Task: estimate the r2SCAN result for rhombohedral Y2Co7 (R-3m).
Answer: net spin moment 1.14 Bohr magnetons per atom
Experimentally, Y2Co7 (phase not stated) has a saturation moment per atom of 0.822 μB.